formula, space group, functional, remark, result
CdPd7, #225, HSE06, -, lowest optical phonon at the zone centre (negative if imaginary) 91.34 cm⁻¹
Mn3NiS6, #148, PET-OMat-S (machine-learned potential), -, lowest optical phonon at the zone centre (negative if imaginary) 108.5 cm⁻¹
CoFe7, #139, EAM (force field), -, lowest optical phonon at the zone centre (negative if imaginary) 159.3 cm⁻¹
BiCs4Hg4Sb3Tl4, #160, PET-OMat-S (machine-learned potential), -, lowest optical phonon at the zone centre (negative if imaginary) 16.05 cm⁻¹
Rh2AlInO8, P-1, PET-OMat-S (machine-learned potential), -, lowest optical phonon at the zone centre (negative if imaginary) 121.2 cm⁻¹
CuInSbSe4, #74, PBEsol, -, lowest optical phonon at the zone centre (negative if imaginary) 28.71 cm⁻¹
SrVI4, P2/m, PET-OMat-S+D3(BJ) (machine-learned potential), -, lowest optical phonon at the zone centre (negative if imaginary) 50.78 cm⁻¹
LiScZr2O6, R3, PBEsol, -, lowest optical phonon at the zone centre (negative if imaginary) 162.6 cm⁻¹; mean electronic relative permittivity 4.723; long-wavelength refractive index (mean over directions) 2.173; birefringence (extraordinary less ordinary index) -0.057
Mg4NiSTe4, #82, PET-OMat-S (machine-learned potential), -, lowest optical phonon at the zone centre (negative if imaginary) 48.98 cm⁻¹
Al2MgPd5, #139, PET-OMat-S (machine-learned potential), -, lowest optical phonon at the zone centre (negative if imaginary) 99.98 cm⁻¹
Co2La2LiMgSi4, #21, PET-OMat-S (machine-learned potential), -, lowest optical phonon at the zone centre (negative if imaginary) 71.33 cm⁻¹
FeIn2, #70, PET-OMat-S (machine-learned potential), not the ground state; doubtful: it relaxed to a cell whose proportions differ from the given one's by over 8%, lowest optical phonon at the zone centre (negative if imaginary) -59.30 cm⁻¹
Ni5Sc4Y, #123, MACE-MPA-0 (machine-learned potential), -, lowest optical phonon at the zone centre (negative if imaginary) 49.38 cm⁻¹
GeInLiS4, #82, GAM, -, lowest optical phonon at the zone centre (negative if imaginary) 90.85 cm⁻¹
Sc4ZrAg, P4/mmm, PBEsol, -, lowest optical phonon at the zone centre (negative if imaginary) 63.05 cm⁻¹
MnNiPt6, #123, PET-OMat-S (machine-learned potential), -, lowest optical phonon at the zone centre (negative if imaginary) 69.95 cm⁻¹